Computed values

formula	symmetry	system	functional	remark	E_form [eV]
Ta2MoCo8Ni	P3m1, trigonal	neutral molybdenum-on-tantalum antisite defect (next to 10 Co, 3 Ni and 3 Ta), 36 atoms per supercell, pure elements as reference	PET-OMat-S (machine-learned potential)	-	0.86
Ca2Au4AgAl3	P-4m2, tetragonal	neutral calcium monovacancy, 30 atoms per supercell, pure elements as reference	r2SCAN+rVV10	-	3.40
YAlO3	R-3c	neutral Al vacancy, 40-atom cell, from the pure elements	HSE06 hybrid DFT	-	14.05
MgGeP2O8	C2/m, monoclinic	neutral interstitial hydrogen, 48 atoms per supercell, pure elements as reference	r2SCAN meta-GGA	-	2.08
RbNaCuAs	P2_1/m, monoclinic	neutral interstitial xenon, 32 atoms per supercell, pure elements as reference	MACE-MPA-0 (machine-learned potential)	doubtful: it relaxed to a cell whose proportions differ from the given one's by over 8%	-0.15
VPdNi4	F-43m, cubic	neutral vanadium monovacancy, 24 atoms per supercell, pure elements as reference	r2SCAN meta-GGA	-	3.58
Hf2TiGeO8	Pmmm, orthorhombic	neutral oxygen monovacancy (next to 1 Hf and 2 Ti), 36 atoms per supercell, pure elements as reference	r2SCAN+D3(BJ)	-	5.91
YPd4Zn8	C2/m, monoclinic	neutral zinc monovacancy (site 2 of 4), 26 atoms per supercell, pure elements as reference	HSE06 hybrid DFT	doubtful: it includes the strain energy of another functional's geometry	0.94